formula; symmetry; theory; energy of mixing from BaRuPF and BaRuAsF in the P4/nmm structure [meV/atom]
As₃Ba₄F₄PRu₄; I4mm; r2SCAN; -1.816